Computed values

formula; case; functional; remark; migration barrier (in all three dimensions) [eV]
tetragonal ZrO2; diffusion of interstitial Zn, charge state +2; HSE06; "r2SCAN's barrier changed by +0.35 eV from the smaller supercell to the larger, so it may not be converged in the cell's size; With this defect the whole of the smaller supercell can distort from the tetragonal structure, and fall in r2SCAN by 0.3 eV"; 2.44